Calculated properties

When Pb5S2Se2Te [Cm] is calculated with r²SCAN, the lattice parameter a is 7.553 Å, the unit-cell parameter b is 4.359 Å and the unit cell dimension c is 17.97 Å.
We ran BLYP on Sr substituting for Ca in Ca2Pd3Zn [R-3m] (1 in 8) (remark: doubtful: it includes the strain energy of another functional's geometry) and found that its substitution energy is 0.34 eV.
When Cs2MgI4 [I4/mmm] is calculated with r²SCAN, the incompressibility is 13 GPa.
We ran r²SCAN on a (10-10) thin film of Rb2LiCrI6 (about 14 Å thick (on the ordered crystal's own axes), with Cl for the outermost I) and found that its CBM depth below vacuum is 3.94 eV.
We ran HSE06 on the (11-20) HgZn4SeTe4 surface [R3m] (8.6 Å film) and found that its calculated smallest direct gap is 2.191 eV.
When FeRhS4 [P2_1/c] is calculated with PBEsol, the min. internuclear distance is 2.195 Å.
When V_La⁰ (15-fold site) in La3GaO [C2/m] (30-atom cell) is calculated with LDA, the density of states within about 0.4 eV of the Fermi energy is 0.953 states/eV per atom.
When the (110) surface of Ti4TaAl5 [P2/m] (10.3 Å film) is calculated with r²SCAN, the mean NN distance is 2.732 Å, the distance between the top and bottom atomic planes of the slab is 9.621 Å and the min. internuclear distance is 2.618 Å.
We ran N12-SX on C_i⁰ in Si8C7Ge [F-43m] (64-atom cell) and found that its calculated largest spacing between adjacent energy levels near the Fermi level is 0.232 eV, its calculated energy of the lowest unoccupied state relative to the highest occupied state is 0.232 eV, its M_tot per cell is 2 μ_B and its maximum local spin moment is 0.400 μ_B.
We ran PBEsol on V_O⁰ (site 1 of 3) in Mn3TeO8 [C2/m] (36-atom cell) (remark: not the ground state; doubtful: the cell isn't fully relaxed) and found that its density of states within about 0.4 eV of the Fermi energy is 0.399 states/eV per atom, its spin polarization near the Fermi level is -8.86 %, its M_tot per cell is 28.76 μ_B and its maximum local spin moment is 3.123 μ_B.
When the (010) surface of GaAl4PAs4 [Cm] (6.0 Å film) is calculated with PBEsol, the E_vac − E_VBM is 5.35 eV.
We ran HSE06 on the (110) surface of Fe4CoPt2Ni [P4mm] (9.4 Å film) and found that its net magnetization is 2.10 Bohr magnetons per atom.
When the (010) MgLu2TiO6 surface [P2_1/c] (8.3 Å film) is calculated with HSE06, the calculated energy gap is 4.64 eV.
When V_Bi⁰ (6-fold site) in graţianite (MnBi2S4) (28-atom cell) is calculated with LDA (remark: not the ground state), the M_tot per cell is 17 μ_B and the maximum local spin moment is 4.366 μ_B.
We ran LDA on K3ScH5F [P1] and found that its calculated energy gap is 2.74 eV.
We ran r²SCAN+D3(BJ) on K2H2SSe [P-1] (remark: doubtful: it includes the strain energy of another functional's geometry) and found that its formation energy is -0.90 eV/atom.